Computed values

At the DFT-r2SCAN level, a neutral calcium vacancy defect in tetragonal CaCoGa6 (P4/mmm, #123) (32-atom cell, μ_i = μ_i(pure element)) shows a defect formation enthalpy ΔH_f of 2.80 eV.